formula; space group; theory; result
CdAg2SiSe2S2; C2; HSE06 with spin-orbit coupling; HSE06+SOC band gap 1.74 eV
B2 MgO; -; HSE06 with spin-orbit coupling; "HSE06+SOC band gap 4.15 eV; topological bandgap E_g,topo (HSE06) 0.00 eV"
Sn3SrSe4; R-3m; HSE06 with spin-orbit coupling; "HSE06+SOC band gap 0.42 eV; signed inversion gap at the HSE06 level (positive if normal, negative if inverted) 0.42 eV; topological bandgap E_g,topo (HSE06) 0.00 eV"
SrTlCl3; Cmcm; HSE06 with spin-orbit coupling; "HSE06+SOC band gap 4.75 eV; topological bandgap E_g,topo (HSE06) 0.00 eV"
Y2TeSe2; Pnma; HSE06 with spin-orbit coupling; "HSE06+SOC band gap 0.69 eV; signed inversion gap at the HSE06 level (positive if normal, negative if inverted) 0.92 eV; topological bandgap E_g,topo (HSE06) 0.00 eV"
Sn3Se4; R-3m; HSE06 with spin-orbit coupling; "HSE06+SOC band gap 0.00 eV; topological bandgap E_g,topo (HSE06) 0.00 eV"
TaSb2; C2/m; HSE06 with spin-orbit coupling; HSE06+SOC band gap 0.00 eV
Ga4GeBi2Se; I-42m; HSE06 with spin-orbit coupling; HSE06+SOC band gap 0.00 eV
CdAs2; I4_122; HSE06 with spin-orbit coupling; HSE06+SOC band gap 0.86 eV
cubic ThO2; -; HSE06 with spin-orbit coupling; "HSE06+SOC band gap 6.09 eV; topological bandgap E_g,topo (HSE06) 0.00 eV"
PbPtSe; Pca21; HSE06 with spin-orbit coupling; HSE06+SOC band gap 0.00 eV
half-Heusler SnNiTh; -; HSE06 with spin-orbit coupling; "HSE06+SOC band gap 0.20 eV; signed inversion gap at the HSE06 level (positive if normal, negative if inverted) 0.27 eV"